{"formula": "a-InGaZnO (In:Ga:Zn = 1:1:2)", "case": "Zn atom (bonded to 3 O and 1 H; to 4 O without the defect; 1.81 Å from the defect) at an O vacancy holding one H (charge +1; as H on metal; the missing O was bonded to 1 In and 2 Zn; nearest metals Zn at 1.9 Å, Zn at 1.9 Å, In at 2.8 Å, Ga at 3.2 Å and Ga at 3.4 Å)", "xc": "HSE06 on r2SCAN geometries", "remark": "such values missed their lab check; a learned potential made the glass", "⁶⁷Zn NMR quadrupolar coupling parameter C_Q [MHz]": 22.3}
{"formula": "cubic Sc2O3", "sg": "No. 206", "case": "point defect Sr_Sc, on the 8a site with 6 O neighbours at a mean 2.12 Å", "xc": "r2SCAN with HSE06 band edges + a polaron self-interaction correction", "remark": "a lower state may be missing; a charge may not be stable; such peaks were too low in GaN; this method missed its lab check on levels", "photoluminescence peak energy for radiative recombination of a conduction-band electron with the defect in charge state 0 [eV]": 3.52}
{"formula": "F/Ge(110) at a coverage of one F on every top-layer Ge atom", "case": "etch step (*Ge)GeF3 + H2O(g) → *GeH + GeF3(OH)(g) (H2O breaking the last Ge-Ge back bond; once the site has reacted with 2 F2), 1.36 nm² cell", "xc": "r2SCAN+rVV10", "remark": "not checked against measurements", "adsorption energy E_ads before reaction (negative = exothermic) [eV]": -0.81}
{"formula": "β-Ga2O3", "sg": "No. 12", "case": "point defect Sr_Ga, on the 4i site with 6 O neighbours at a mean 2.00 Å", "xc": "HSE06", "remark": "a charge may not be stable; the carriers may be the host's own; the host's gap may be too narrow; not checked against measurements", "transition level ε(+1/0) measured from the VBM [eV]": 0.66, "donor ionization energy (+1/0) [eV]": 3.54}
{"formula": "grain boundary diffusion of Sn along the Σ5 (210)[001] symmetric tilt grain boundary in fcc Ir", "xc": "r2SCAN", "remark": "this method missed its lab check", "energy change on segregation from the lowest-energy site in bulk Ir (negative if energetically favourable) [eV]": -1.00}
{"formula": "Al on the Ni site at the (111) twin boundary in MnP-type NiSi", "case": "substituting for Ni 0.9 Å from the boundary plane, one solute atom per 1.14 nm²", "xc": "r2SCAN", "remark": "not checked against measurements", "bulk-to-segregation-site energy difference for the solute, substitutional in bulk NiSi as reference (negative = exothermic segregation) [eV]": -1.33}
{"formula": "amorphous-phase GeO2", "case": "reaction Ge-O + HBr → Ge-Br + H-O of one molecule with one Ge-O bond, at one 1.75 Å bond picked as typical, with the attacked Ge bonded to 4 O, and the leaving O to 2 Ge at an angle of 135° to the bond", "xc": "r2SCAN+rVV10", "remark": "a learned potential made the glass", "calculated zone-centre energy gap of the cell prior to the molecule's arrival [eV]": 3.80, "calculated Γ-point band gap of the supercell in the pre-reaction complex [eV]": 3.12}
{"formula": "monoclinic HfO2", "sg": "No. 14", "case": "point defect Ag_i, charge 0, spin 1/2, about C1 symmetry, nucleus: O with 3 Hf at 2.03 to 2.15 Å, 2.56 Å from the atom with the most spin", "xc": "r2SCAN on HSE06 geometries", "remark": "this charge is never the stable one; the sign means little, as η is near 1", "¹⁷O nuclear quadrupole coupling e²Qq/h [MHz]": 0.65}
{"formula": "clean GaAs(110) surface", "case": "etch step *GaBr + Br2(g) → *GaBr-Br + Br (on 1 As), where Br is shared with Ga (Br2 splitting its Br-Br bond; once the site has reacted with 1 Br2), 1.35 nm² cell", "xc": "rev-vdW-DF2//r2SCAN+rVV10", "remark": "not checked against measurements", "adsorption energy E_ads before reaction (negative = exothermic) [eV]": -0.87, "E_rxn (product minus isolated reactants) [eV]": -1.70}
{"formula": "gallium zinc oxide (amorphous, 5 Ga per 1 Zn)", "case": "O atom (bonded to 3 Ga; 3.99 Å from the defect) at an O vacancy (charge 0; the missing O was bonded to 3 Ga; nearest metals Ga at 1.3 Å, Ga at 1.4 Å, Ga at 3.0 Å, Ga at 3.2 Å and Ga at 3.5 Å)", "xc": "r2SCAN", "remark": "not checked against measurements; a learned potential made the glass; includes a lasting rearrangement of the glass; with the core hole its sign may differ", "initial-state O 1s core-level binding energy shift relative to the O average in the defect-free film [eV]": 0.56, "initial-state O 1s core-level binding energy shift relative to the same atom in the defect-free structure [eV]": 0.09}
{"formula": "CH3CH(CH3)OH(a) → CH3CH(CH2)OH(a) + H(a) on Rh(111) precovered with 1.3 hexafluoroacetylacetonato ligands/nm²", "case": "1.57 nm² cell, hfac: hexafluoroacetylacetonate", "xc": "harmonic transition-state theory on r2SCAN+rVV10//rev-vdW-DF2", "remark": "the same calculation in rev-vdW-DF2 missed its lab check on clean surfaces' barriers; the slab's lower magnetic state isn't used; may be too fast, as any rise to the separated fragments isn't counted", "log10 k_fwd (s⁻¹) at 200 °C": 8.0, "log10 k_fwd (s⁻¹) at 300 °C": 8.9, "log10 k_fwd (s⁻¹) at 400 °C": 9.4}
{"formula": "reaction Ru(cymene)(chd)* → Ru(cyclo[CH2CHCHCHCHCH])(cymene)* + H* on Ru(10-15) precovered with 5.9 NH per nm²", "case": "1.69 nm² cell, chd: 1,3-cyclohexadiene, cymene: p-cymene", "xc": "harmonic transition-state theory on rev-vdW-DF2", "remark": "this method missed its lab check on clean surfaces' barriers; the layer rearranges into a higher form than its reference, and a lower one may exist; an adsorbate's ring lies on the surface, and has nearly left its metal; an adsorbed state may be short-lived; the search may have missed a lower arrangement of the layer; may be too fast, as any rise to the separated fragments isn't counted", "log10 k_fwd (s⁻¹) at 200 °C": 11.3, "log10 k_fwd (s⁻¹) at 300 °C": 11.6, "log10 k_fwd (s⁻¹) at 400 °C": 11.9}